First-principles data

Task: estimate the DFT (r2SCAN) result for the (0 1 0) surface of monoclinic Nb<sub>2</sub>CN (space group C2/m, No. 12) (7.9 Å slab).
Answer: workfunction 3.56 eV

Q: What does rev-vdW-DF2 give for a neutral F interstitial defect (F<sub>i</sub>) in monoclinic Hf<sub>2</sub>S<sub>2</sub>SeTe (space group Pm, No. 6) (24-atom host supercell)?
A: The DOS within ~0.4 eV of E<sub>F</sub> is 0.173 states/eV per atom.

Task: estimate the DFT (r2SCAN) result for a sheet of SnPtSe4.
Answer: enthalpy of formation -0.44 eV/atom

Q: What does rev-vdW-DF2 give for monoclinic Ga<sub>2</sub>Sc<sub>3</sub>AlB<sub>2</sub>N<sub>8</sub> (space group C2, No. 5) (remark: doubtful: it includes the strain energy of another functional's geometry)?
A: The enthalpy of formation is -1.14 eV/atom.

Q: What does DFT (PBE) give for the (0 1 0) surface of beta-ZrSi (14.8 Å slab) (remark: doubtful: it includes the strain energy of another functional's geometry)?
A: The surface energy is 2.05 J/m².

Q: What does SevenNet-l3i5 (machine-learned potential) give for the (1 0 0) surface of monoclinic Hf<sub>2</sub>CN (space group C2/m, No. 12) (14.6 Å slab)?
A: The surface energy is 2.73 J/m².

Task: estimate the vdW-DF result for the (1 1 0) surface of CsCl-type CoSi (space group Pm-3m, No. 221) (7.8 Å slab).
Answer: net spin moment 0.09 Bohr magnetons per atom

Q: What does DFT (PBE) give for the (0 1 0) surface of orthorhombic TiNiSi (space group Pnma, No. 62) (5.5 Å slab)?
A: The workfunction is 4.44 eV.

Q: What does DFT (PBEsol) give for the (11-20) surface of hexagonal AgIn (space group P-6m2, No. 187) (7.9 Å slab)?
A: The mean distance to the closest neighbouring atom is 2.807 angstrom, the separation of the film's two opposite outermost atomic planes is 6.539 angstrom and the minimum interatomic distance is 2.781 angstrom.

Task: estimate the DFT (PBEsol) result for monoclinic Hf<sub>2</sub>Ti<sub>2</sub>NbN<sub>5</sub> (space group Cm, No. 8).
Answer: DOS within ~0.4 eV of E<sub>F</sub> 0.372 states/eV per atom

Q: What does DFT (PBE) give for the (0 1 0) surface of monoclinic GaAlAs<sub>2</sub> (space group Cm, No. 8) (10.0 Å slab) (remark: doubtful: it includes the strain energy of another functional's geometry)?
A: The surface energy is 0.56 J/m².

Task: estimate the DFT (PBE) result for δ′-NbN (space group P63/mmc).
Answer: DOS within ~0.4 eV of E<sub>F</sub> 0.215 states/eV per atom